Computed values

B3LYP-D4/C-PCM gives the third intermediate in the aqueous cleavage of the Si-O bond of Si(OH)3-OB(OH)3⁻ (a cluster model of borosilicate glass) by HF with HCl (3 further explicit waters, etchant at 1 mol/L, its parts already together, associative path; at this point: adduct) a Si–O_LG distance (LG: leaving group) of 1.835 Å, a new Si–F bond length of 1.686 Å and an angle subtended at the central atom by the added group and the leaving group of 175 deg.
B3LYP-D4/C-PCM predicts that the intermediate in the aqueous cleavage of the Si-O bond of Si(CH3)(OH)2-OSiH3 (a cluster model of a low-k organosilicate) by F⁻ (2 further explicit waters, etchant at 1 mol/L, associative path; at this point: adduct) has a Si–O_LG distance (LG: leaving group) of 1.781 Å, a new Si–F bond length of 1.794 Å and an angle subtended at the central atom by the added group and the leaving group of 175 deg.
B3LYP-D4/C-PCM gives the third transition state in the aqueous cleavage of the Si-O bond of Si(C(CH3)3)(OH)2-OSiH3 (a cluster model of a low-k film or a silane's monolayer) by H3PO4 (3 further explicit waters, etchant at 1 mol/L, associative path; at this point: H transfer) a Si–O_LG distance (LG: leaving group) of 1.947 Å and an imaginary frequency (absolute value) of 777 1/cm.
B3LYP-D4/C-PCM gives the intermediate in the aqueous cleavage of the Si-O bond of Si(CH2OH)(OH)2-OSiH3 (a cluster model of a low-k film or a silane's monolayer) by water (3 further explicit waters, in pure water, associative path; at this point: adduct) a Si–O_LG distance (LG: leaving group) of 1.796 Å.